Simulation summary

AlGa2In3N6 [Cm], +0.5% uniaxial strain parallel to [001] by PBE -> orientationally averaged effective hole mass (harmonic average) 0.284 m_0
MgTiO3 [C2/c] by LAK (remark: doubtful) -> orientationally averaged effective hole mass (harmonic average) 2.977 m_0
Au3CsS2 [P-3m1] by PBEsol -> orientationally averaged effective hole mass (harmonic average) 0.427 m_0, isotropic shear modulus μ (Hill approximation) 5.56 GPa, Hill Young's modulus E_H 14.44 GPa, elastic stiffness constant C11 24.97 GPa, elastic stiffness constant C12 11.84 GPa
cubic perovskite AlBiO3 [Pm-3m], at 10 GPa by AM05 (remark: doubtful) -> orientationally averaged effective hole mass (harmonic average) 1.165 m_0
SnSrS3 [R3m] by GLLB-SC -> orientationally averaged effective hole mass (harmonic average) 1.401 m_0
Ti2BaCaO6 [P4/mmm] by PBE (remark: doubtful) -> orientationally averaged effective hole mass (harmonic average) 1.194 m_0
ZrHfCaBaO6 [I-4], (100) in-plane biaxial strain of -0.5% by r2SCAN (remark: doubtful) -> orientationally averaged effective hole mass (harmonic average) 1.368 m_0
Ge2BiGaS5 [P3m1] by SCAN -> orientationally averaged effective hole mass (harmonic average) 0.394 m_0
Pb2ZrSnO6 [Fm-3m] by r2SCAN (remark: doubtful) -> orientationally averaged effective hole mass (harmonic average) 0.821 m_0
Mg3Cd2ZnSe6 [P1], P1 order with 60% unlike pairs by LDA -> orientationally averaged effective hole mass (harmonic average) 0.360 m_0
PtCs2C2 [P-3m1], (10-10) in-plane biaxial strain of -1.5% by GLLB-SC (remark: doubtful) -> orientationally averaged effective hole mass (harmonic average) 0.509 m_0
Mo2W2S7Se [Cm], (100) in-plane biaxial strain of +2.4% by rev-vdW-DF2 -> orientationally averaged effective hole mass (harmonic average) 0.598 m_0
K2PO3F [Pnma], -1.2% uniaxial strain along [100] by PBEsol (remark: doubtful) -> orientationally averaged effective hole mass (harmonic average) 3.494 m_0
InGaZnO4 [R3m] by PBE+D3(BJ) -> orientationally averaged effective hole mass (harmonic average) 1.096 m_0
Zr2HfSiO8 [Amm2], using the HfZr2GeO8 cell parameters by PBEsol -> orientationally averaged effective hole mass (harmonic average) 2.498 m_0
Al4InN5 [R-3m], (0001) in-plane biaxial strain of -2.25% by LDA (VWN) -> orientationally averaged effective hole mass (harmonic average) 0.667 m_0
PbCs2Se3 [C2/m], using the Cs2SnSe3 cell parameters by PBEsol (remark: doubtful) -> orientationally averaged effective hole mass (harmonic average) 0.449 m_0
Mg3Zn2S5 [Immm] by PBE+D3(BJ) (remark: doubtful) -> orientationally averaged effective hole mass (harmonic average) 0.739 m_0
H4SnN2F2 [C2/m] by GLLB-SC (remark: doubtful) -> orientationally averaged effective hole mass (harmonic average) 1.151 m_0
HfGeSi2O8 [Pmmm], +3.6% uniaxial strain parallel to [100] by PBE -> orientationally averaged effective hole mass (harmonic average) 1.669 m_0, energy relative to the unstrained structure 13.99 meV atom⁻¹, stress along the uniaxial loading direction (positive for tension) 12.54 GPa
CsRbCa2Cl6 [P4/mmm] by PBEsol (remark: doubtful) -> orientationally averaged effective hole mass (harmonic average) 1.754 m_0
Na4Br3Cl [Pm-3m], +1% biaxial strain in the (001) plane by optB88-vdW -> orientationally averaged effective hole mass (harmonic average) 1.084 m_0, energy relative to the unstrained structure 0.832 meV atom⁻¹, average in-plane stress (tensile positive) 0.512 GPa
TiO2 (titanium dioxide) [Fm-3m], using the ZrO2 cell parameters by WC -> orientationally averaged effective hole mass (harmonic average) 0.569 m_0; vs measured: unstrained TiO2 (anatase, I41/amd): hole mass 0.8 m_e
ScBN2 [R3m] by PBEsol -> orientationally averaged effective hole mass (harmonic average) 2.605 m_0